{"compound": "BiSnSbTe4", "system": "sheet", "method": "HSE06@PBE", "electron affinity χ [eV]": 4.25}
{"compound": "α-tellurium monoiodide", "system": "sheet, 1-layer", "method": "PBE0@PBE", "electron affinity χ [eV]": 4.04}
{"compound": "In2Ga2Se3Te", "system": "sheet", "method": "DFT-PBEsol", "remark": "doubtful", "electron affinity χ [eV]": 4.14}
{"compound": "GeSb2SeTe3", "space_group": "Cm, #8", "system": "sheet, 1-layer", "method": "HSE06@PBE", "remark": "doubtful", "electron affinity χ [eV]": 4.29}
{"compound": "GaAlPSb", "space_group": "R3m", "system": "(11-20) surface, 6.2 Å film", "method": "DFT (LDA)", "electron affinity χ [eV]": 5.15}
{"compound": "InScN2", "space_group": "P3m1, #156", "system": "(11-20) facet, thickness t = 7.1 Å", "method": "DFT-HSE06", "electron affinity χ [eV]": 2.88}
{"compound": "Si2CO2", "system": "sheet", "method": "PBE+D3(BJ)", "electron affinity χ [eV]": 4.69}
{"compound": "SnZnI6", "system": "sheet", "method": "HSE06@PBE", "electron affinity χ [eV]": 5.03}
{"compound": "1T-platinum diselenide", "space_group": "P-3m1, #164", "system": "sheet, 1-layer", "method": "rev-vdW-DF2", "electron affinity χ [eV]": 4.43}
{"compound": "Al2AsSb", "space_group": "P3m1, #156", "system": "(11-20) facet, thickness t = 6.3 Å", "method": "DFT-PBEsol", "electron affinity χ [eV]": 4.59}
{"compound": "K4HgP2", "space_group": "R-3m", "system": "(11-20) surface, 8.4 Å film", "method": "DFT-r2SCAN", "electron affinity χ [eV]": 2.14}
{"compound": "VLi2O3", "space_group": "Cc, #9", "system": "(010) facet, thickness t = 8.5 Å", "method": "DFT-r2SCAN", "electron affinity χ [eV]": 4.43}
{"compound": "Zn3Mg3SSe5", "space_group": "Cm, #8", "system": "(010) facet, thickness t = 12.3 Å", "method": "HSE06@PBE", "electron affinity χ [eV]": 3.62}
{"compound": "rhombohedral bismuth selenide", "space_group": "R-3m, #166", "system": "sheet, 1-layer", "method": "HSE06@PBE", "electron affinity χ [eV]": 4.82}
{"compound": "MoWTe4", "space_group": "Cm, #8", "system": "sheet, number of layers: 2", "method": "HSE06@PBE", "remark": "doubtful", "electron affinity χ [eV]": 3.41}
{"compound": "zinc sulfate (ZnSO4)", "space_group": "I-4, #82", "system": "(100) facet, thickness t = 5.0 Å", "method": "DFT-PBE", "electron affinity χ [eV]": 3.94}
{"compound": "HfSSe", "system": "sheet", "method": "RPBE", "electron affinity χ [eV]": 5.02}
{"compound": "Al3GaN4", "space_group": "Cm, #8", "system": "(010) facet, thickness t = 4.7 Å", "method": "HSE06@PBE", "electron affinity χ [eV]": 3.31}
{"compound": "PbZnTe2", "space_group": "P63mc", "system": "sheet, 2 layers", "method": "DFT-HSE06", "remark": "doubtful", "electron affinity χ [eV]": 3.97}
{"compound": "Tl4O3", "space_group": "P21/m, #11", "system": "sheet, number of layers: 2", "method": "DFT (LDA)", "electron affinity χ [eV]": 3.95}
{"compound": "tungsten ditelluride (WTe2)", "system": "W_Te⁰ center in a sheet, supercell of 36 atoms", "method": "DFT-HSE06", "electron affinity χ [eV]": 3.85}
{"compound": "Ga2InAsSb2", "space_group": "P3m1, #156", "system": "(11-20) facet, thickness t = 8.8 Å", "method": "DFT-PBE", "electron affinity χ [eV]": 3.95}
{"compound": "hafnium oxide (HfO2)", "system": "(001) film, thickness of about 10 Å, with substitution of the outermost O by Se", "method": "HSE06@PBE", "electron affinity χ [eV]": 3.40}
{"compound": "ZrHf2Se6", "space_group": "C2/m, #12", "system": "sheet, number of layers: 2", "method": "vdW-DF-cx", "electron affinity χ [eV]": 5.24}